Calculated properties

crystal & space group & case & functional & remark & result \\
\hline
HfSbTe(100) slab & No. 71 & d$_{slab}$ = 7.7 Å & TM & - & work function 4.26 eV \\
ZrTiGe(10$\bar{1}$0) slab & No. 189 & d$_{slab}$ = 12.2 Å & r²SCAN & - & surface energy σ 2.30 J m-2 \\
Mg$_{2}$NiAg & No. 225 & - & LDA & doubtful: it includes the strain energy of another functional's geometry & formation energy per atom -0.16 eV/atom \\
In2Ga4Te5Se & - & sheet & PBEsol & doubtful & conduction band minimum below the vacuum level 3.63 eV \\
Ti$_{3}$Ru & No. 63 & - & SevenNet-0 (machine-learned potential) & - & volume 16.0 Å³ per atom \\
CsGaH$_{4}$(100) slab & No. 62 & d$_{slab}$ = 14.8 Å & vdW-DF-cx & - & VBM depth below vacuum 5.88 eV \\
Pd9Sn2Bi & P4/mmm & Zn substituting for Sn, 1 in 4 & AM05 & doubtful: the average over energy may be far from the value at the Fermi level itself, and can even change the other way & density of states within about 0.4 eV of the Fermi energy 0.473 states/eV per atom \\
TiTa$_{2}$Mo$_{6}$ & No. 162 & - & r2SCAN+SOC & - & calculated bandgap energy 0.00 eV \\
BaGd2PdO5 & P4/mbm & (101) surface, 4.4 Å film & r²SCAN & - & net magnetic moment μ 1.56 μB per atom \\
VSn$_{2}$Se$_{6}$ & No. 162 & isolated sheet, layer number N = 1 & PET-OMat-S (machine-learned potential) & doubtful: it includes the strain energy of another functional's geometry & formation energy per atom -0.41 eV/atom \\
WRhPt$_{3}$Ni(110) slab & No. 63 & d$_{slab}$ = 8.1 Å & HSE06 & - & net magnetic moment μ 0.34 μB per atom \\
Pb$_{3}$CdSn$_{2}$S$_{6}$ & No. 2 & neutral Cd on the Sn site (Cd$_\text{Sn}$), 36-atom simulation cell, with respect to the elemental phases & AM05 & doubtful: it includes the strain energy of another functional's geometry & defect formation enthalpy ΔH$_{f}$ -0.12 eV \\
Ta3W4N7 & P-6m2 & Sn substituting for W (site 1 of 2), 8.33% Sn & v2-sregTM & - & density of states within about 0.4 eV of the Fermi energy 0.306 states/eV per atom \\
monoclinic Sc₄IrBi₂ & C2/c & - & BEEF-vdW & - & density of states within about 0.4 eV of the Fermi energy 0.716 states/eV per atom \\
Zr$_{4}$SnSe$_{10}$ & No. 12 & - & HSE06+D3 & - & cell length a 32.90 Å; length of lattice vector b 3.781 Å; lattice parameter c 6.328 Å; mass density 5.373 g/cc; avg. NN distance r$_{NN}$ 2.664 Å; conventional unit-cell parameter β 90.80 degrees \\
SrCuGe & No. 194 & neutral Ge on the Cu site (Ge$_\text{Cu}$), supercell size: 24 atoms & r2SCAN+SOC & - & density of states within about 0.4 eV of the Fermi energy 0.397 states/eV per atom \\